Task: estimate the r2SCAN molecular dynamics result for a recoiling Si atom in SiC (P63mc) (4H polytype, on one of the polytype's inequivalent sites, bonded to 4 C, 192-atom cell at 0 K, kicked about 3° off the line of one of its bonds, away from that neighbour, 69° from pointing at a bonded neighbour, 69° from the c axis, on a line that passes 1.6 Å from the C atom 3.2 Å ahead, one trajectory after a recoil of 24.8 eV).
Answer: PKA displacement magnitude Δr(t = 3.45 fs) 0.44 Å, PKA displacement magnitude Δr(t = 5.18 fs) 0.66 Å, PKA displacement magnitude Δr(t = 7.87 fs) 0.98 Å, PKA displacement magnitude Δr(t = 11.68 fs) 1.39 Å, PKA displacement magnitude Δr(t = 17.05 fs) 1.87 Å and PKA displacement magnitude Δr(t = 25.52 fs) 2.40 Å